HfS2SnTe2 (space group P-3m1, No. 164) | r2SCAN+D3(BJ) | heat of formation -0.75 eV atom⁻¹
Tl4MnSnF12 (thallium manganese tin fluoride) (space group R-3m, No. 166), biaxially strained by -1% in the (0001) plane | r2SCAN | electron effective mass 4.49 mₑ
ordered Co3Al2.5Ga1.5 (space group Pm, No. 6) | PBEsol | density of states N(E) averaged over approximately EF ± 0.4 eV 0.705 states/eV per atom
YZr2Rh4Zn intermetallic (space group R-3m, No. 166) | r2SCAN | heat of formation -0.80 eV atom⁻¹
Cd2HgS3 (cadmium mercury sulfide) (space group I4/mmm, No. 139) | SevenNet-l3i5 (machine-learned potential) | volume per atom 21.2 Å³/atom
TiNb2Ru4Al (space group R-3m), R-3m order with 50% unlike pairs | r2SCAN | volume per atom 14.8 Å³/atom
NpS (space group Fm-3m) | TASK | calculated VBM–CBM gap 0.00 eV
Mn3Co2PtNi2 intermetallic (space group Fmm2, No. 42) | PBEsol (remark: doubtful) | magnetization M 0.00 μ_B/atom